## Bi₃Nb₁₂Sb (space group Pmmm)
DFT-r2SCAN results
real dielectric function ε1(633 nm): 6.8
imaginary part of the dielectric constant at a wavelength of 633 nm: 29

## phenacite-type germanium nitride
DFT-r2SCAN results
Pugh's ratio B/G: 2.26
longitudinal wave velocity: 7.74 km/s
shear-wave speed cs: 4.08 km/s
average sound velocity: 4.57 km/s
Debye temperature: 588 K
κph,min: 1.7 W m-1 K-1